a Si vacancy near the interface of HfO2/SiO2 on Si(110), 6.5 Å into the Si from interface 4, the lower (110) face of Si against SiO2, at a site bonded to 4 Si; HSE06 (remark: one site in one model; a nearby site is lower; a lower state of another sort isn't counted; this method missed its lab check); defect level for the vertical transition from charge +1 to 0, measured from the silicon valence band edge: 0.28 eV; energy gained by relaxing the defect in charge state 0 from the geometry of charge state +1: 0.23 eV; mass-weighted atomic displacement on charge capture or emission, ΔQ (+1/0): 7.1 amu^½ Å
a Si vacancy near the interface of Al2O3 on Si(001), 4.6 Å into the Si from interface 2, the lower (001) face of Si against Al2O3, at a site bonded to 4 Si; HSE06 (remark: one site in one model; one charge is only metastable; this method missed its lab check; includes rebonding); defect level for the vertical transition from charge +2 to +1, measured from the silicon valence band edge: 0.02 eV; energy gained by relaxing the defect in charge state +1 from the geometry of charge state +2: 0.31 eV; mass-weighted atomic displacement on charge capture or emission, ΔQ (+2/+1): 4.6 amu^½ Å